DFT results

When a dilute Nb impurity in divanadium carbide (V<sub>2</sub>C) (P-3m1) is calculated with DFT-r2SCAN, the heat of solution of Nb on V's site is 0.13 eV, the heat of solution of Nb on V's site at saturation is 0.45 eV, the change of volume by one atom of Nb on V's site is 5.1 Å³ and the binding energy of Nb on V's site with a vacancy is 0.35 eV.